cinnabar (HgS) in P3221 (+3% biaxial strain in the (0001) plane, other dimensions held) was studied in PET-OMAD-S+D3(BJ) (machine-learned potential), where its energy relative to the unstrained structure equals 8.125 meV per atom and its ⟨σ∥⟩ (tension positive) equals 1.812 GPa.
LuSc3S4F4 in I4mm (under biaxial strain of +2.25% in the (110) plane) was studied in r2SCAN+SOC, where its energy relative to the unstrained structure equals 7.942 meV per atom and its ⟨σ∥⟩ (tension positive) equals 3.724 GPa.
Within PBEsol, Sn5GeSi4C2 in Cm (+2% biaxial strain in the (001) plane, other dimensions held) is found to have an energy relative to the unstrained structure of 9.993 meV per atom and a ⟨σ∥⟩ (tension positive) of 3.545 GPa.
SrMg2H6 in P-31m (under biaxial strain of -0.75% in the (11-20) plane) was studied in vdW-DF-C09, where its energy relative to the unstrained structure equals 0.330 meV per atom and its ⟨σ∥⟩ (tension positive) equals -0.518 GPa.
TaTe4 in P4/mcc (uniaxially strained by -0.8% along [001]) was studied in optB88-vdW, where its energy relative to the unstrained structure equals 0.643 meV per atom and its stress along the uniaxial loading direction (positive for tension) equals -0.788 GPa.
Within PBEsol, half-Heusler ScAuSn in F-43m (-3% uniaxial strain along [001], other dimensions held) is found to have an energy relative to the unstrained structure of 10.46 meV per atom and a stress along the uniaxial loading direction (positive for tension) of -5.045 GPa.
SnGeSeTe in P2_1/m (uniaxially strained by -1% along [010]) was studied in rVV10, where its energy relative to the unstrained structure equals 0.389 meV per atom and its stress along the uniaxial loading direction (positive for tension) equals -0.427 GPa.
Within MACE-MPA-0+D3(BJ) (machine-learned potential), Ca4ZnO5 in I4 (applied [001]–[110] shear of +1.8%) is found to have an energy relative to the unstrained structure of 0.913 meV per atom and a shearing stress (τ) of 1.254 GPa.
Within SevenNet-l3i5 (machine-learned potential), orthorhombic PtSi (under biaxial strain of -1.5% in the (100) plane) is found to have an energy relative to the unstrained structure of 4.054 meV per atom and a ⟨σ∥⟩ (tension positive) of -2.786 GPa.
open-framework Si (Si24) in Cmcm (+1% biaxial strain in the (010) plane, other dimensions held) was studied in SevenNet-0 (machine-learned potential), where its energy relative to the unstrained structure equals 2.132 meV per atom and its ⟨σ∥⟩ (tension positive) equals 1.511 GPa.
antiperovskite Ca3SnO in Pm-3m (-0.75% biaxial strain in the (111) plane) was studied in PBEsol, where its energy relative to the unstrained structure equals 1.146 meV per atom and its ⟨σ∥⟩ (tension positive) equals -1.142 GPa.
Within PBEsol, Ba2TlTaO6 in Fm-3m (+0.8% uniaxial strain along [001]) is found to have an energy relative to the unstrained structure of 0.514 meV per atom and a stress along the uniaxial loading direction (positive for tension) of 1.379 GPa.